Computed values

SevenNet-0 (machine-learned potential) run on W2MoSi6 (Fmmm, #69) finished: minimum optical phonon frequency ω_min at the Γ point (imaginary modes negative) = 78.85 cm⁻¹
DFT-LDA run on TiSiC2 (P3m1, #156), P replacing C (site 2 of 8), 1/24 substitution finished: theoretical width of the largest electronic gap close to EF = 0.546 eV, theoretical gap between the highest occupied and lowest unoccupied levels = 0.000 eV